First-principles data

Crystal	Space group	Case	Functional	Principal ¹³C hyperfine value (smallest in size) [MHz]	Principal ¹³C hyperfine value (middle in size) [MHz]	Principal ¹³C hyperfine value (largest in size) [MHz]	Core-polarization part of the isotropic ¹³C hyperfine coupling [MHz]
4H-SiC	P63mc	interstitial Au, 4H polytype, charge +2, spin 1/2, about Cs symmetry, nucleus: C with 4 Si at 1.88 to 1.89 Å, 2.86 Å from the atom with the most spin	HSE06	9.15	9.35	21.1	-4.07